According to r2SCAN, Y10NiCd3 (space group P63/mmc) has a nearest neighbours (Y–Ni) of 2.74 Å and a nearest neighbours (Y–Cd) of 3.11 Å.
According to r²SCAN+U, PuOF₂ (space group C2/c) has an electrons per atom (filled shells, Pu 6d) of 1.2, a band centre from the valence band top (filled shells, Pu 6d) of -3.96 eV, an electrons per atom (filled shells, Pu 5f) of 4.6, a band centre from the valence band top (filled shells, Pu 5f) of -1.62 eV, an electrons per atom (filled shells, O 2p) of 4.7 and a band centre from the valence band top (filled shells, O 2p) of -2.52 eV.
At the r2SCAN level, the Sr-Ca-Mg compound Sr₄CaMg₃ (space group Pmmm) shows an elastic constant (C44) of 2.7 GPa, an elastic constant (C55) of 16.5 GPa and an elastic constant (C66) of 15.4 GPa.
According to r2SCAN, the strontium palladium oxide Sr₂Pd₃O₈ (space group C2/m) has an electron density of states mass of 4.4 m_e, an effective density of conduction states at 300 K of 2.3e+20 per cm³, a distance to the next conduction band of 0.22 eV, a hole mass of 4.0 m_e, a hole density of states mass of 5.2 m_e and an effective density of valence states at 300 K of 2.9e+20 per cm³.
At the r²SCAN+rVV10 level, Cs₂SeBr₄Cl₂ (space group I4/mmm) shows a mean Bader basin volume (Cs) of 36.2 Å³, a mean Bader basin volume (Se) of 15.0 Å³, a mean Bader basin volume (Br) of 35.6 Å³ and a mean Bader basin volume (Cl) of 31.3 Å³.
According to r²SCAN+rVV10, the yttrium zirconium telluride Y₂ZrTe₄ (space group C2/m) has a resistivity times mean free path along worst axis of 121 ×10⁻¹⁶ Ω m².
At the r2SCAN level, the strontium chromium cobalt phosphide SrCrCoP₂ (space group I4̄m2) shows a quadrupole coupling size (Cr) of 9.48 MHz, a highest NQR line (Cr) of 4.74 MHz, a field gradient Vzz (Co) of -0.59 ×10²¹ V/m², a field gradient's asymmetry (Co) of 0.00, a quadrupole coupling size (Co) of 5.96 MHz and a highest NQR line (Co) of 1.28 MHz.
According to r2SCAN, the La-Co-Al compound LaCoAl₂ (space group Cmcm) has a permittivity at 633 nm (ε1) of 1.5 and a permittivity at 633 nm (ε2) of 21.
According to r2SCAN, the Ta-Fe-Pt compound TaFe₂Pt₈ (space group C2/m) has a states at the Fermi level per eV per atom of its element (Ta 5d) of 0.68, a states at the Fermi level per eV per atom of its element (Fe 3d) of 0.59 and a states at the Fermi level per eV per atom of its element (Pt 5d) of 0.50.
At the r2SCAN level, the Y-Co-In compound Y₂Co₂In (space group Immm) shows a net magnetic moment of 0.40 μB/atom.
According to r2SCAN, Ca2Pd5Zn2Sb (space group P4/mbm) has an electrons per atom (filled shells, Sb 5p) of 3.7 and a band centre from the Fermi level (filled shells, Sb 5p) of -3.65 eV.
According to r²SCAN+rVV10, the rubidium mercury protactinium bromide RbHg₂PaBr₆ (space group P2₁/c) has a computed least direct gap with spin-orbit coupling of 1.02 eV.
At the r2SCAN level, the La-Zn-Al compound La₂ZnAl₃ (space group Fmmm) shows a computed band gap of 0.00 eV.
At the r²SCAN+rVV10 level, the yttrium tin selenide Y₆SnSe₅ (space group C2/m) shows a band centre from the Fermi level (filled shells, Se 4p) of -5.14 eV.
According to r²SCAN+rVV10 shifted to the HSE06 gap, K2SbBr5 (space group C2) has a computed onset above band gap of 0.03 eV, an onset of direct absorption at 10 per μm of 2.42 eV, a direct absorption at 589 nm of 0.00 per μm and an efficiency of an ideal solar cell 0.5 μm thick by direct absorption of 14.2 %.
At the HSE06 level, the bismuth tin oxide Bi₂Sn₂O₇ (space group Cc) shows a computed band gap of 3.75 eV. Experiment gives Bi2Sn2O7 (phase not stated) an optical gap of 2.79 eV (powder, direct-transition Tauc plot, UV-vis diffuse reflectance).